- Ru (P63/mmc), cleavage through a sheet of Pd on Ru sites in the (0001) plane, 3.95 Pd per nm² or 1 per 4 primitive cells of the plane, neutral cell, cut between atomic planes 2.13 Å apart: RPBE on rescaled r²SCAN geometries (remark: not checked against measurements) change in the work of rigid separation from the pure host value, per palladium atom -0.93 eV, rigid-block cohesive strength estimated at the separation of maximum traction in r2SCAN 31.7 GPa, estimated change in peak cohesive stress (σ_max − σ_max,pure)/σ_max,pure at the r2SCAN peak-traction opening -9.1 %